Compound & Space group & Method & Result \\
\hline
La3GeSe2 & Immm & r2SCAN+rVV10 & ε$_{2}$^inter(3 eV) 6.5; ε$_{2}$^inter(5 eV) 7.6 \\
Ta6Rh5Ir & Immm & r²SCAN & ε$_{2}$^inter(0.5 eV) 44; ε$_{2}$^inter(0.75 eV) 23; ε$_{2}$^inter(1 eV) 17; ε$_{2}$^inter(1.25 eV) 13; ε$_{2}$^inter(1.5 eV) 13; ε$_{2}$^inter(2 eV) 23 \\
LaCo2Zn5 & Immm & r²SCAN & ε$_{2}$^inter(0.5 eV) 85; ε$_{2}$^inter(0.75 eV) 61; ε$_{2}$^inter(1 eV) 56; ε$_{2}$^inter(1.25 eV) 43; ε$_{2}$^inter(1.5 eV) 33; ε$_{2}$^inter(2 eV) 23 \\
ScNb$_{2}$Mn$_{3}$ & P4/mmm & r²SCAN & ε$_{2}$^inter(0.5 eV) 57; ε$_{2}$^inter(0.75 eV) 36; ε$_{2}$^inter(1 eV) 26; ε$_{2}$^inter(1.25 eV) 26; ε$_{2}$^inter(1.5 eV) 23; ε$_{2}$^inter(2 eV) 19 \\
Mg$_{16}$ZnAl$_{12}$ & I$\bar{4}$3m & r²SCAN & ε$_{2}$^inter(3 eV) 6.8; ε$_{2}$^inter(5 eV) 1.2 \\
Co$_{4}$Rh & I4/m & r²SCAN & ε$_{2}$^inter(0.5 eV) 67; ε$_{2}$^inter(0.75 eV) 38; ε$_{2}$^inter(1 eV) 29; ε$_{2}$^inter(1.25 eV) 29; ε$_{2}$^inter(1.5 eV) 27; ε$_{2}$^inter(2 eV) 24 \\
Heusler Rh$_{2}$MnSn & - & r²SCAN & ε$_{2}$^inter(3 eV) 11; ε$_{2}$^inter(5 eV) 10 \\
MgRh$_{2}$Sb & P4/mmm & r²SCAN & ε$_{2}$^inter(0.5 eV) 20; ε$_{2}$^inter(0.75 eV) 24; ε$_{2}$^inter(1 eV) 16; ε$_{2}$^inter(1.25 eV) 19; ε$_{2}$^inter(1.5 eV) 16; ε$_{2}$^inter(2 eV) 15 \\